DFT results

Within scalar-relativistic Hartree-Fock, a free pair of neutral iron and iridium atoms (lowest electronic state found, head-on collision, by centre-of-mass energy) (remark: not checked against measurements) is found to have a minimum internuclear distance at a collision energy of 300 eV of 0.856 Å, a minimum internuclear distance at a collision energy of 1000 eV of 0.646 Å and a minimum internuclear distance at a collision energy of 3000 eV of 0.4693 Å. an isolated pair of neutral Ni and Ta atoms (lowest electronic state found, head-on collision, by centre-of-mass energy) was studied in scalar-relativistic r2SCAN (remark: not checked against measurements; lacks spin-orbit coupling, which matters here), where its minimum internuclear distance at a collision energy of 1 eV equals 1.658 Å, its minimum internuclear distance at a collision energy of 3 eV equals 1.588 Å, its minimum internuclear distance at a collision energy of 10 eV equals 1.449 Å, its minimum internuclear distance at a collision energy of 30 eV equals 1.273 Å and its minimum internuclear distance at a collision energy of 100 eV equals 1.052 Å. Within scalar-relativistic LDA, a free pair of neutral nitrogen and calcium atoms (lowest electronic state found, head-on collision, by centre-of-mass energy) (remark: not checked against measurements) is found to have a minimum internuclear distance at a collision energy of 1 eV of 1.365 Å, a minimum internuclear distance at a collision energy of 3 eV of 1.282 Å, a minimum internuclear distance at a collision energy of 10 eV of 1.117 Å, a minimum internuclear distance at a collision energy of 30 eV of 0.935 Å, a minimum internuclear distance at a collision energy of 100 eV of 0.731 Å and a minimum internuclear distance at a collision energy of 1000 eV of 0.3373 Å. an isolated pair of neutral S and Os atoms (lowest electronic state found, head-on collision, by centre-of-mass energy) was studied in scalar-relativistic LDA (remark: not checked against measurements), where its minimum internuclear distance at a collision energy of 300 eV equals 0.817 Å, its minimum internuclear distance at a collision energy of 1000 eV equals 0.585 Å and its minimum internuclear distance at a collision energy of 3000 eV equals 0.4133 Å. Within scalar-relativistic PBE0, a free pair of neutral oxygen and niobium atoms (lowest electronic state found, head-on collision, by centre-of-mass energy) (remark: not checked against measurements) is found to have a minimum internuclear distance at a collision energy of 1 eV of 1.269 Å, a minimum internuclear distance at a collision energy of 3 eV of 1.237 Å, a minimum internuclear distance at a collision energy of 10 eV of 1.153 Å, a minimum internuclear distance at a collision energy of 30 eV of 1.018 Å, a minimum internuclear distance at a collision energy of 100 eV of 0.828 Å and a minimum internuclear distance at a collision energy of 300 eV of 0.643 Å. Within scalar-relativistic r2SCAN, a free pair of neutral vanadium and niobium atoms (lowest electronic state found, head-on collision, by centre-of-mass energy) (remark: not checked against measurements; r2SCAN's free V atom has a configuration that isn't the lowest in CCSD(T)) is found to have a minimum internuclear distance at a collision energy of 1 eV of 1.549 Å, a minimum internuclear distance at a collision energy of 3 eV of 1.496 Å, a minimum internuclear distance at a collision energy of 10 eV of 1.376 Å, a minimum internuclear distance at a collision energy of 30 eV of 1.215 Å and a minimum internuclear distance at a collision energy of 100 eV of 0.999 Å. Within scalar-relativistic Hartree-Fock, a free pair of neutral aluminum and strontium atoms (lowest electronic state found, head-on collision, by centre-of-mass energy) (remark: not checked against measurements) is found to have a minimum internuclear distance at a collision energy of 1000 eV of 0.506 Å and a minimum internuclear distance at a collision energy of 3000 eV of 0.3297 Å. a free pair of neutral lithium and germanium atoms (lowest electronic state found, head-on collision, by centre-of-mass energy) was studied in scalar-relativistic Hartree-Fock (remark: not checked against measurements), where its minimum internuclear distance at a collision energy of 1000 eV equals 0.2718 Å and its minimum internuclear distance at a collision energy of 3000 eV equals 0.1616 Å.